DFT results

Q: What does r2SCAN+rVV10 give for the reaction Hf(NMe2)4 → C8H23HfN4* + H* (by C-H scission; Hf(NMe2)4 = tetrakis(dimethylamido)hafnium) at a full inhibitor layer of aniline (bound by aniline → C6H6N* + ½ H2; 1.9 per nm²), less one molecule per cell, on bare Ru(0001) surface (1.57 nm² cell)?
A: The Bader net atomic charge of the reacting Ru at the saddle point is 0.04 e, the Bader net atomic charge of the reacting C at the saddle point is 0.23 e and the Bader net atomic charge of the reacting H at the saddle point is -0.03 e.